Simulation summary

formula	system	method	remark	result
amorphous InGaZnO4	Ga atom (with a share of the trapped electrons; neighbours O at 1.89 and 1.95 Å; H at 1.62 Å; nearest metal In at 2.61 Å; 1.59 Å from the defect) at an O vacancy holding one H (charge -1; as H on metal; the missing O was bonded to 1 In, 1 Ga and 1 Zn; nearest metals In at 1.5 Å, Ga at 1.6 Å, Ga at 2.6 Å, Ga at 3.5 Å and Ga at 3.6 Å)	r²SCAN ΔSCF	not checked against measurements; a learned potential made the glass; the structure isn't a minimum in HSE06; metals trap two of the electrons, and in HSE06 such forms are almost never as stable as charge +1; without the cell's charged background, about 0.2 eV higher per unit of positive charge	XPS chemical shift ΔE_b of the Ga 2p level relative to its mean in the defect-free film -0.56 eV
amorphous In-Ga-Zn oxide (In:Ga:Zn = 2:1:2)	Ga atom (neighbours O at 1.89, 1.89 and 1.90 Å; H at 1.57 Å; nearest metal Zn at 2.97 Å; 1.57 Å from the defect) at an O vacancy holding two H (charge +2; as one H on metal and a hydroxyl; the missing O was bonded to 3 In and 1 Ga; nearest metals Ga at 1.8 Å, In at 2.3 Å, In at 2.5 Å, In at 2.5 Å and Ga at 3.6 Å)	HSE06 ΔSCF on r²SCAN geometries	not checked against measurements; a learned potential made the glass; without the cell's charged background, about 0.2 eV higher per unit of positive charge	XPS chemical shift ΔE_b of the Ga 2p level relative to its mean in the defect-free film 0.33 eV
amorphous Ga2O3	Ga atom (neighbours O at 1.92, 1.94, 1.98 and 2.02 Å; H at 1.58 Å; nearest metal Ga at 3.00 Å; 1.58 Å from the defect) at interstitial H (charge -1; as H on metal; nearest metals Ga at 1.6 Å, Ga at 2.5 Å, Ga at 2.6 Å, Ga at 2.8 Å and Ga at 3.7 Å)	r²SCAN ΔSCF	not checked against measurements; a learned potential made the glass; usually not the lowest form at this charge; includes a lasting rearrangement of the glass; without the cell's charged background, about 0.2 eV higher per unit of positive charge	XPS chemical shift ΔE_b of the Ga 2p level relative to its mean in the defect-free film -0.47 eV
amorphous oxide with a metal composition of In:Ga:Zn = 3:1:2	Ga atom (with a share of the trapped electrons; neighbours O at 1.86, 1.87 and 1.90 Å; nearest metal In at 2.57 Å; 1.85 Å from the defect) at an O vacancy holding one H (charge -1; as H on metal; the missing O was bonded to 2 In, 1 Ga and 1 Zn; nearest metals Ga at 1.9 Å, Zn at 1.9 Å, In at 2.1 Å, In at 2.3 Å and In at 3.7 Å)	LAK ΔSCF on r²SCAN geometries	not checked against measurements; a learned potential made the glass; metals trap two of the electrons, and in HSE06 such forms are almost never as stable as charge +1; without the cell's charged background, about 0.2 eV higher per unit of positive charge	XPS chemical shift ΔE_b of the Ga 2p level relative to its mean in the defect-free film -0.47 eV
amorphous HfO2 on amorphous InGaZnO4	Ga atom (bonded to 3 O at 1.87 to 1.94 Å and 1 In at 2.70 Å; 1.7 Å from the defect's centre; 6.8 Å into the amorphous InGaZnO4 from the interface) at an O vacancy (charge 0; 5.2 Å into the amorphous InGaZnO4 from the interface) in a stack	HSE06 ΔSCF	atoms' shifts narrowly missed their lab check; one small model of the interface	Ga 2p chemical shift from the average binding energy in the bulk-like region of the amorphous InGaZnO4 in the absence of the defect -0.38 eV
amorphous oxide with a metal composition of In:Ga:Zn = 1:3:6	Ga atom (neighbours O at 1.81, 1.84, 1.86 and 1.86 Å; nearest metal Zn at 2.89 Å), quenched sample no. 1, free of defects	LAK ΔSCF on r²SCAN geometries	not checked against measurements; a learned potential made the glass	XPS chemical shift ΔE_b of the Ga 2p level relative to its mean in the defect-free film -0.36 eV
pseudomorphic Al0.25Ga0.75N on GaN(0001)	Ga atom (bonded to 1 H at 1.83 Å and 4 N at 1.99 to 2.02 Å; bonded to the added H; 1.6 Å into the Al0.25Ga0.75N from the interface at the Ga face (0001) of GaN) at interstitial H (charge -1; 2.3 Å into the Al0.25Ga0.75N from the interface at the Ga face (0001) of GaN) in a stack	PBEsol ΔSCF on HSE06 geometries	atoms' shifts narrowly missed their lab check; one small model of the interface; the alloy is an ordered stand-in	Ga 2p core-level shift (CLS) referenced to the same atom in the defect-free cell -0.70 eV; ΔE_B^initial(Ga 2p) vs. the same atom without the defect -0.70 eV; final-state relaxation contribution to the Ga 2p BE shift vs. the same atom with no defect 0.00 eV
amorphous oxide with a metal composition of In:Ga:Zn = 2:3:1	Ga atom (with a share of the trapped electrons; neighbours O at 1.92, 1.92, 1.96 and 2.02 Å; nearest metal Ga at 2.65 Å; 2.22 Å from the defect) at an O vacancy holding one H (charge -1; as H on metal; the missing O was bonded to 1 In and 2 Ga; nearest metals Ga at 2.0 Å, In at 2.1 Å, Ga at 2.2 Å, Ga at 2.6 Å and Ga at 3.4 Å)	LAK ΔSCF on r²SCAN geometries	not checked against measurements; a learned potential made the glass; it may ionize in a larger cell; metals trap two of the electrons, and in HSE06 such forms are almost never as stable as charge +1; without the cell's charged background, about 0.2 eV higher per unit of positive charge	XPS chemical shift ΔE_b of the Ga 2p level relative to its mean in the defect-free film -1.00 eV
amorphous oxide with a metal composition of In:Ga:Zn = 1:1:4	Ga atom (neighbours O at 1.85, 1.87 and 1.89 Å; H at 1.56 Å; nearest metal In at 2.83 Å; 1.56 Å from the defect) at an O vacancy holding one H (charge -1; as H on metal; the missing O was bonded to 1 Ga and 3 Zn; nearest metals Ga at 1.7 Å, Zn at 2.0 Å, Zn at 2.5 Å, Zn at 2.6 Å and Zn at 3.3 Å)	r²SCAN ΔSCF	not checked against measurements; a learned potential made the glass; it may ionize in a larger cell; metals trap two of the electrons, and in HSE06 such forms are almost never as stable as charge +1; includes a lasting rearrangement of the glass; without the cell's charged background, about 0.2 eV higher per unit of positive charge	XPS chemical shift ΔE_b of the Ga 2p level relative to its mean in the defect-free film 0.25 eV
amorphous In-Ga-Zn oxide (In:Ga:Zn = 1:4:1)	Ga atom (neighbours O at 1.88, 1.92, 1.93 and 2.32 Å; H at 1.53 Å; nearest metal Ga at 3.08 Å; 1.53 Å from the defect) at an O vacancy holding one H (charge -1; as H on metal; the missing O was bonded to 1 In and 2 Ga; nearest metals Ga at 1.7 Å, In at 1.8 Å, Ga at 2.3 Å, Ga at 3.2 Å and Ga at 3.3 Å)	r²SCAN ΔSCF	not checked against measurements; a learned potential made the glass; metals trap two of the electrons, and in HSE06 such forms are almost never as stable as charge +1; without the cell's charged background, about 0.2 eV higher per unit of positive charge	XPS chemical shift ΔE_b of the Ga 2p level relative to its mean in the defect-free film -0.49 eV
amorphous Al2O3 on amorphous In3GaZn2O8	Ga atom (bonded to 4 O at 1.84 to 1.91 Å; 3.1 Å into the amorphous In3GaZn2O8 from the interface) in a stack	HSE06 ΔSCF	atoms' shifts narrowly missed their lab check; one small model of the interface	Ga 2p core-level shift with respect to the mean binding energy in the a-In3GaZn2O8 interior -0.50 eV
amorphous In-Ga-O with In:Ga = 1:5	Ga atom (with a share of the trapped electrons; neighbours O at 1.91, 1.92 and 1.93 Å; nearest metal Ga at 2.46 Å; 1.52 Å from the defect) at an O vacancy (charge 0; the missing O was bonded to 3 Ga; nearest metals Ga at 1.5 Å, Ga at 1.6 Å, Ga at 2.2 Å, Ga at 3.5 Å and Ga at 3.9 Å)	HSE06 ΔSCF on r²SCAN geometries	not checked against measurements; a learned potential made the glass	XPS chemical shift ΔE_b of the Ga 2p level relative to its mean in the defect-free film -0.65 eV
amorphous In-Ga oxide (In:Ga = 1:2)	nearest metal to an H on metal at an O vacancy holding one H (charge -1; with two electrons trapped on metals)	r²SCAN ΔSCF	not checked against measurements; a learned potential made the glass; without the cell's charged background, about 0.2 eV higher per unit of positive charge; some sites may ionize in a larger cell; most sites are probably less stable than at charge +1	Ga 2p binding energy minus its mean value in the defect-free film (averaged over 4 Ga sites) -0.21 eV; lowest Ga 2p binding energy shift among 4 Ga sites with respect to the Ga average in the defect-free film -0.50 eV; highest gallium 2p binding-energy shift among the 4 sites occupied by gallium, with that element's mean in the defect-free film taken as zero 0.12 eV
amorphous InGaZn4O7 capped with amorphous HfO2	Ga atom (bonded to 3 O at 1.84 to 1.94 Å and 1 N at 1.86 Å; bonded to the added N; 0.2 Å into the amorphous HfO2 from the interface) at an O vacancy with 2 N in place of 2 O beside it (charge +2; 0.8 Å into the amorphous InGaZn4O7 from the interface) in a stack	PBEsol ΔSCF on HSE06 geometries	atoms' shifts narrowly missed their lab check; one small model of the interface; includes a wider rearrangement of the stack; atoms move off their sites; includes this model's interface dipole	Ga 2p chemical shift from the average binding energy in the bulk-like region of the amorphous InGaZn4O7 in the absence of the defect -0.10 eV; ΔE_init(Ga 2p) relative to the mean binding energy inside defect-free a-InGaZn4O7 0.20 eV; final-state shift ΔE_FS(Ga 2p) vs. the mean line inside a-InGaZn4O7 without the defect -0.30 eV
SiO2/GaN (polar faces)	Ga atom (bonded to 1 H at 1.54 Å and 3 O at 1.81 to 1.87 Å; bonded to the added H; 2.8 Å into the amorphous SiO2 from the interface at the N face (000-1) of GaN) at interstitial H (charge -1; 4.0 Å into the amorphous SiO2 from the interface at the N face (000-1) of GaN) in a stack	r²SCAN ΔSCF on HSE06 geometries	atoms' shifts narrowly missed their lab check; one small model of the interface; atoms move off their sites; includes this model's interface dipole	ΔE_B(Ga 2p) with respect to the mean E_B inside the GaN without the defect -1.17 eV
amorphous oxide with a metal composition of In:Ga:Zn = 1:1:2	Ga atom (neighbours O at 1.85, 1.87 and 1.88 Å; H at 1.61 Å; nearest metal Zn at 2.85 Å; 1.61 Å from the defect) at an O vacancy holding one H (charge -1; as H on metal; the missing O was bonded to 1 Ga and 2 Zn; nearest metals Zn at 1.6 Å, Zn at 1.9 Å, Ga at 2.0 Å, Zn at 2.9 Å and Ga at 3.3 Å)	HSE06 ΔSCF on r²SCAN geometries	not checked against measurements; a learned potential made the glass; it may ionize in a larger cell; metals trap two of the electrons, and in HSE06 such forms are almost never as stable as charge +1; without the cell's charged background, about 0.2 eV higher per unit of positive charge	XPS chemical shift ΔE_b of the Ga 2p level relative to its mean in the defect-free film -0.18 eV